Simulation summary

- ordered Ag2Te0.5Se2.5 in I4/m, Cl at the Se position (next to 5 Ag and 1 Te), substitution level 1/15: r²SCAN cell parameter a 8.888 Å, c lattice constant 5.575 Å, ⟨d_NN⟩ (dopant site, 6-fold coordination) 2.865 Å, ΔV/V (per-atom volumes) 0.783 %
- ordered FeGe0.5Si0.5 in P4/mmm: GGA-PBEsol cell parameter a 2.790 Å, c lattice constant 5.615 Å, calculated density 8.070 g/cc, mean nearest-neighbor separation 2.407 Å, separation of the closest pair of atoms 2.392 Å